Simulation summary

According to r2SCAN meta-GGA, ZnIr2Sc4 (R-3m, #166) has an elastic constant (C11) of 157 GPa, an elastic constant (C12) of 102 GPa, an elastic constant (C13) of 94.7 GPa, an elastic constant (C33) of 165 GPa, an elastic constant (C44) of 48.0 GPa and an elastic constant (C14) of 7.9 GPa.
According to r²SCAN+SOC, AsS2 (P-1, #2) has a valence spin splitting of 0.00 meV, a valence spin splitting coefficient α of 0.00 eV Å, a conduction spin splitting of 0.00 meV and a conduction spin splitting coefficient α of 0.00 eV Å.
At the r2SCAN meta-GGA level, Sn3Hg3Th2 (Pmmm, #47) shows a mean Bader basin volume (Th) of 24.1 Å³, a mean Bader basin volume (Hg) of 26.1 Å³ and a mean Bader basin volume (Sn) of 27.2 Å³.
At the r²SCAN+rVV10 shifted to the HSE06 gap level, C12H12Cu2N8 (P21/c, #14) shows a refractive index at 589 nm (at 23° from a) of 1.67, a refractive index at 589 nm (along b) of 2.06 and a refractive index at 589 nm (at 19° from c) of 2.15.
At the r2SCAN meta-GGA level, LaPd6In6 (Immm) shows a formation energy of -0.6 eV per atom.
According to r²SCAN+U, Li2PuMo2O10 (P-1) has an other spins edge below the valence band top of 0.22 eV and an other spins edge above the conduction band bottom of 0.34 eV.
According to HSE06 hybrid DFT, V3Fe2CuO12 (P-1, #2) has a calculated least direct gap of 1.90 eV.
At the r²SCAN+U level, PuULi2F8 (I-4, #82) shows a site moments (U) of -2.52 μB and a site moments (Pu) of 4.46 μB.
According to r²SCAN shifted to the HSE06 gap+SOC, Rb3NpO4(OH)2·3H2O (C2/c, #15) has a refractive index at 589 nm (at 7° from a) of 1.59, a refractive index at 589 nm (along b) of 1.69 and a refractive index at 589 nm (nearly perpendicular to the ab plane) of 1.74.
According to r2SCAN meta-GGA, Zr3C (Immm, #71) has a nearest neighbours (Zr–C) of 2.28 Å.
At the r2SCAN meta-GGA level, Ga2Rh (Cmcm, #63) shows a formation energy of -0.6 eV per atom.
According to r2SCAN meta-GGA, NiV2Si (P4/mmm, #123) has a colour CIELAB (L*) of 78, a colour CIELAB (a*) of 3, a colour CIELAB (b*) of 3 and a colour CIELAB (C*) of 5.
According to r²SCAN+rVV10, C15H16O4S (P-1) has an electron density of states mass of 9.5 m_e, an effective density of conduction states at 300 K of 7.3e+20 per cm³, a distance to the next conduction band of 0.04 eV, a hole mass of 23 m_e, a hole density of states mass of 13 m_e and an effective density of valence states at 300 K of 1.2e+21 per cm³.
According to r2SCAN meta-GGA, BiPd2As (R-3m, #166) has an interband ε2 (3 eV) of 13 and an interband ε2 (5 eV) of 9.4.
According to r2SCAN meta-GGA, Sc2BiSbO8 (Cmmm, #65) has a hole mass (along a) of 1.6 m_e, a hole mass (along b) of 1.8 m_e and a hole mass (along c) of 2.4 m_e.
At the r2SCAN meta-GGA level, Ti2ScN3 (Immm, #71) shows a resistivity times mean free path along worst axis of 11.3 ×10⁻¹⁶ Ω m².
At the r2SCAN meta-GGA level, IrRu2ScC (P4/mmm, #123) shows a mean interband ε2 from 800 to 2500 nm of 15.
At the r2SCAN meta-GGA level, RuZn3Tl2F12 (R-3m, #166) shows a magnetisation of 0.082 T.
At the r2SCAN meta-GGA level, MnAgOTe (P4/nmm, #129) shows an interband ε2 (0.5 eV) of 22, an interband ε2 (0.75 eV) of 4.0, an interband ε2 (1 eV) of 1.7, an interband ε2 (1.25 eV) of 1.1, an interband ε2 (1.5 eV) of 0.54 and an interband ε2 (2 eV) of 0.87.
At the r2SCAN meta-GGA level, Na3Sb3O14As2 (P21/c, #14) shows an elastic constant (C46) of -11.8 GPa.
According to r²SCAN+rVV10, BiCuS2 (Pnma) has a band centre from the valence band top (filled shells, S 3p) of -3.72 eV.
According to r²SCAN+rVV10, C12H10Eu2O16 (P-1) has an elastic constant (C44) of 38.9 GPa, an elastic constant (C55) of 20.1 GPa, an elastic constant (C66) of 30.4 GPa, an elastic constant (C14) of 10.5 GPa, an elastic constant (C15) of -7.9 GPa and an elastic constant (C16) of 4.2 GPa.
At the r2SCAN meta-GGA level, Ca3IrSn3 (C2/m) shows an elastic constant (C44) of 33.8 GPa, an elastic constant (C55) of 31.7 GPa, an elastic constant (C66) of 20.5 GPa, an elastic constant (C15) of 0.1 GPa, an elastic constant (C25) of 3.5 GPa and an elastic constant (C35) of 2.4 GPa.
At the r2SCAN meta-GGA level, Li3Nd2B3O9 (P21/c, #14) shows a hole mass (at 3° from the normal to the ab plane) of 1.4 m_e, a hole mass (along b) of 1.6 m_e and a hole mass (at 3° from a) of 29 m_e.